First-principles data

the reactant complex of the gas-phase ligand exchange YCl3 + SiH2Cl2 → YHCl2 + SiHCl3, singlet
functional: ωB97X-D3(BJ)
Y–Cl distance (bond broken in the reaction): 2.46 Å
Y-Cl MBO (bond broken on reaction): 0.95
Si–H distance (bond broken in the reaction): 1.47 Å
Si-H MBO (bond broken on reaction): 0.96
Y–H distance (bond formed in the reaction): 4.06 Å
Mayer bond index of the Y-H bond that the reaction creates: 0.00